Computed values

Compound & Symmetry & System & Theory & Remark & Result \\
\hline
Al1 As1 Ga2 N2 & #156 & - & PBEsol & without LO-TO splitting & highest optical phonon frequency at Γ 682 cm-1 \\
I2 Pb2 S2 Sn1 & #12 & - & PBEsol & - & average volume per atom 32.8 Å^3/atom \\
rock-salt strontium selenide & - & - & PET-OMat-S (machine-learned potential) & - & directionally averaged lattice thermal conductivity κL at room temperature 12.08 W m-1 K-1; average lattice thermal conductivity of the isotopically pure crystal at room temperature 12.79 W m-1 K-1 \\
Mg3 O8 Si2 Zn1 & #166 & in the unit cell of Mg3ZnGe2O8 & HLE17 & - & calculated bandgap 4.24 eV \\
KGaPH & P3m1 & - & r2SCAN & - & average electron effective mass 0.17 m0 \\
Na2CuRhCl6 & R3 & - & r2SCAN+D3(BJ) & doubtful & mh* (harmonic average over directions) 7.340 m0 \\
Hg1 S4 Te1 Zn4 & #160 & - & r2SCAN+rVV10 & - & average electron effective mass 0.14 m0 \\
CuMnAs & P4/nmm & -2% biaxial strain in the (001) plane & HSE12 & not the ground state; doubtful: it relaxed to a cell whose proportions differ from the given one's by over 8% & magnetic moment per atom 1.63 μB/atom \\
VSe (vanadium monoselenide) & #194 & -1.6% isotropic strain within the (0001) plane & LDA+SOC & not the ground state & magnetic moment per atom 1.12 μB/atom \\
Gd2La2ON3 & Pm & - & SevenNet-l3i5 (machine-learned potential) & - & frequency of the lowest Γ-point optical mode (negative values denote imaginary frequencies) 69.54 cm-1 \\
Ga2 Sb1 & #194 & ε_[0001] = +1.2%, uniaxial & SCAN & - & average volume per atom 21.7 Å^3/atom \\
C1 N5 Nb6 & #38 & - & r2SCAN+SOC & - & formation enthalpy -1.20 eV/atom \\
HfTaGaC & P-3m1 & +0.5% biaxial strain in the (11-20) plane & r2SCAN & - & frequency of the lowest Γ-point optical mode (negative values denote imaginary frequencies) 57.60 cm-1 \\
InSnSb & P3m1 & - & rev-vdW-DF2 & - & bulk modulus B 34 GPa \\
ZnGeO3 (zinc metagermanate) & #38 & - & DD-r2SCANH & - & calculated bandgap 5.22 eV \\
Cd1 Mg1 P4 Sn2 & #82 & - & PBEsol & - & frequency of the lowest Γ-point optical mode (negative values denote imaginary frequencies) 66.17 cm-1 \\